Computed values

half-monolayer (2×1) phase of O in triply coordinated sites on Mo(110), C atom (bonded to 3 H and N; one of 2 alike) of intact adsorbed 1,3-dimethylimidazol-2-ylidene, coverage 0.89 per nm² by r²SCAN+rVV10 => bond length C-H 1.09 Å, bond length C-N 1.45 Å, height above the adsorbate-free surface's top heavy atom 1.9 Å
TiN(111), with a full layer of O in the places of the next N, and H on one O in three, C atom (in C4H12N, which has no bond to the surface; bonded to 3 H and C) of reacted BuNH2 (turned into C4H12N (with H from the slab, with no bond to the surface)), coverage 1.08 per nm² by r²SCAN+rVV10 (remark: an idealized termination; other products may be lower) => bond length C-H 1.09 Å, bond length C-C 1.52 Å, height above the adsorbate-free surface's top heavy atom 2.9 Å
O-covered Ir(111) (0.25 ML, fcc sites, 2×2), C atom (in C6H15O3Si; bonded to 2 H, O and C; C-O 1.42 Å, C-C 1.51 Å; one of 2 alike) of reacted Si(OEt)4 (split into C6H15O3Si (on Ir and O) and C2H5O (on Ir)), coverage 0.98 per nm² by r²SCAN+rVV10 (remark: other products may be lower) => bond length C-H 1.10 Å, height above the adsorbate-free surface's top heavy atom 2.3 Å
bare (0001) surface of α-Al2O3, C atom (bonded to 3 H and C; one of 2 alike) of intact adsorbed GaEt3, coverage 0.73 per nm² by r²SCAN+rVV10 (remark: at best metastable, as a reacted form is lower) => bond length C-H 1.09 Å, bond length C-C 1.54 Å, height above the adsorbate-free surface's top heavy atom 3.0 Å
gaseous chlorotrimethylsilane (SiMe3Cl), C atom (bonded to 3 H and Si; one of 3 alike), isolated molecule by r²SCAN+rVV10 => bond length C-H 1.09 Å, bond length C-Si 1.86 Å
clean Al(111), C atom (in CH3; bonded to 3 H, and to Al of the surface) of reacted InMe3 (split into C2H6In (on Al) and CH3 (on Al)), coverage 0.91 per nm² by r²SCAN+rVV10 (remark: other products may be lower) => bond length C-H 1.09 Å, bond length C-Al (to the surface) 2.01 Å, height above the adsorbate-free surface's top heavy atom 2.6 Å
clean Co(0001), C atom (bonded to 2 H, C and S) of intact adsorbed EtSH, coverage 1.19 per nm² by r²SCAN+rVV10 (remark: at best metastable, as a reacted form is lower) => bond length C-H 1.09 Å, bond length C-C 1.51 Å, bond length C-S 1.84 Å, height above the adsorbate-free surface's top heavy atom 3.2 Å
Si0.5Ge0.5(100)-(2×1), with one H on each dimer atom, C atom (in C12H15Ru; bonded to H and 2 C; one of 3 alike) of reacted (benzene)(1,3-cyclohexadiene)ruthenium (turned into C12H15Ru (with H from the slab, on Si)), coverage 0.82 per nm² by r²SCAN+rVV10 (remark: one random arrangement of the alloy; other products may be lower) => bond length C-H 1.08 Å, shortest bond length C-C 1.39 Å, longest bond length C-C 1.40 Å, height above the adsorbate-free surface's top heavy atom 4.1 Å
clean Ru(0001), C atom (bonded to 2 H and 2 C; 3.4 Å above the adsorbate-free surface's top heavy atom) of intact adsorbed HexSH, coverage 0.99 per nm² by r²SCAN+rVV10 (remark: at best metastable, as a reacted form is lower) => bond length C-H 1.10 Å, bond length C-C 1.52 Å
hydroxylated anatase TiO2(001), with 4.7 terminal OH per nm², C atom (in C4H12N, which has no bond to the surface; bonded to 2 H, N and C) of reacted BuNH2 (turned into C4H12N (with H from the slab, with no bond to the surface)), coverage 0.78 per nm² by r²SCAN+rVV10 (remark: the real surface's full reconstruction is left out; other products may be lower) => bond length C-H 1.09 Å, bond length C-N 1.49 Å, bond length C-C 1.52 Å, height above the adsorbate-free surface's top heavy atom 1.9 Å
surface-hydroxylated m-ZrO2(-111) (4.5 OH_br/nm²), C atom (in C6H5S; bonded to H and 2 C; one of 5 alike) of reacted PhSH (split into C6H5S (on Zr) and H (on O)), coverage 0.75 per nm² by r²SCAN+rVV10 (remark: other products may be lower) => bond length C-H 1.08 Å, bond length C-C 1.39 Å, height above the adsorbate-free surface's top heavy atom 2.2 Å
hydroxyl-covered monoclinic HfO2(-111) with OH densities of 2.3 nm⁻² (terminal) and 2.3 nm⁻² (bridging), C atom (bonded to 3 H and C; 1.6 Å above the adsorbate-free surface's top heavy atom) of intact adsorbed ZnEt2, coverage 0.76 per nm² by r²SCAN+rVV10 => bond length C-H 1.09 Å, bond length C-C 1.53 Å